## Zn2Pb2SeS3 in Pm
OFR2 results
volume: 24 Å³/atom

## LiMgH3 in R3c, +2.25% shear strain between [11-20] and [1-100]
r2SCAN results
energy relative to the unstrained cell: 0.517 meV/atom
shear stress: 0.787 GPa

## zinc-blende GaP in F-43m
r2SCAN results
remark: doubtful
mean lattice thermal conductivity at 300 K: 103.0 W/(m K)
mean lattice thermal conductivity at 300 K with a single isotope of each element: 114.3 W/(m K)
experimental value: thermal conductivity = 0.8 W/(cm K) (zincblende, 300 K)

## LaCu2GeSi in I4mm
PBEsol results
calculated band gap: 0.0 eV

## Mn4FeNi3 in Fmm2
MEAM (force field) results
volume: 12 Å³/atom

## Al2AsSb in C222
HSE06 results
calculated smallest direct gap: 1.744 eV

## CaZn2Si in R-3m
HSE06 results
energy of formation: -0.1 eV/atom

## TiRu5 in Cmmm
r2SCAN results
remark: without LO-TO splitting
top optical phonon: 249 cm-1

## Ba3CaZn4Ge4 in C2/m
PET-OMat-S (machine-learned potential) results
volume: 27 Å³/atom

## PtN2O2 in R-3m
r²SCAN+D3(BJ) results
mean electron mass: 2.76 m_e

## Hf2TiN in P6_3/mmc
r2SCAN results
energy of formation: -0.9 eV/atom

## ZrRu2TaN4 in P2/m
PBEsol results
lowest optical phonon at the zone centre (negative if imaginary): -112.9 cm⁻¹

## Hf2S2SeTe in P3m1
r²SCAN+D3(BJ) results
energy of formation: -1.6 eV/atom

## AuZn2AlTe4 in I-42m
rev-vdW-DF2 results
calculated band gap: 0.5 eV

## TiNbVW in F-43m
LDA results
volume: 15 Å³/atom

## ZnCd2C3N6 in C2/m, -1% biaxial strain in the (010) plane
optPBE-vdW results
calculated band gap: 2.2 eV

## YMn2Ga2 in I4/mmm
HSE06 results
remark: not the ground state
lowest optical phonon at the zone centre (negative if imaginary): 116.0 cm⁻¹

## Nb4TeS in Imma
r²SCAN+D3(BJ) results
mean distance from S to its 5 nearest neighbours: 2.544 Å

## FrK3Br4 in Cmmm, on the lattice of FrK3Cl4
PET-MAD-S 1.6 (machine-learned potential) results
lowest optical phonon at the zone centre (negative if imaginary): 24.89 cm⁻¹

## Al3PAsSb in C222, -2% uniaxial strain along [010]
r2SCAN results
energy relative to the unstrained cell: 2.207 meV/atom
uniaxial stress, positive in tension: -1.430 GPa

## RbLiS in P4/nmm
RS-DDH results
calculated band gap: 4.6 eV

## Na3LiH4 in Pm-3m
LDA results
mean electronic relative permittivity: 3.506
long-wavelength refractive index (mean over directions): 1.873
birefringence (extraordinary less ordinary index): 0.000

## Na2LiS3 in Cm
AK13 results
remark: doubtful
mean electron mass: 2.23 m_e

## ZrAuHg4 in P6/mmm
PBEsol results
density of states within about 0.2 eV of the Fermi level: 0.478 states/eV per atom
elastic constant C11: 155.9 GPa
elastic constant C12: 115.1 GPa
elastic constant C13: 61.66 GPa
elastic constant C33: 163.4 GPa
elastic constant C44: -5.67 GPa

## CaAuLi in Imm2, at 4.5 GPa
HSE06 results
volume: 20 Å³/atom

## YPd in Cmcm, +2.4% uniaxial strain along [010]
HSE06 results
volume: 23 Å³/atom

## ScCu2In3 in P6/mmm
HSE06 results
energy of formation: 0.0 eV/atom

## CaMg3SnN4 in Cm
HSE06 results
calculated band gap: 2.0 eV

## Mg2Sc2Cu3Zn in P-4m2, on the lattice of Mg2Sc2Au3Zn
LDA results
density of states within about 0.2 eV of the Fermi level: 0.677 states/eV per atom

## ZrTa2 in Fd-3m
r2SCAN results
volume: 20 Å³/atom

## HfSnS4 in P3m1, +4.5% uniaxial strain along [1-100]
HSE06+D3 results
remark: without LO-TO splitting
top optical phonon: 357 cm-1

## PdTl2F6 in Fm-3m
PBEsol results
remark: doubtful: two programs disagree under PBEsol
calculated smallest direct gap: 1.616 eV